Calculated properties

Compound  Case  Method  Remark  Log10 of the uptake rate on Ru(0001) over that on SiOCH (250 °C)  Log10 of the uptake rate on Ru(0001) over that on SiOCH (350 °C)
clean Ru(0001) vs. SiOCH modelled as methylated a-SiO2 with 2.8 Si-CH3/nm² and 1.4 OH/nm²  initial uptake of bis(ethylcyclopentadienyl)ruthenium after the inhibitor 1-hexyne (100 Pa; a layer with a one-molecule gap in each cell wherever it stays), precursor pressure of 10 Pa  transition-state theory on optB88-vdW//r2SCAN+rVV10 (no better than guessing on published processes)  r2SCAN+rVV10 missed its lab check on sticking probabilities; first steps on ideal surfaces, not a film's selectivity; one patch of a glass that a learned potential made; the slab may have a lower form; this approach missed its lab check on selectivity; uptake on Ru(0001) is rough; uptake on SiOCH may be too high  -8.3  -7.9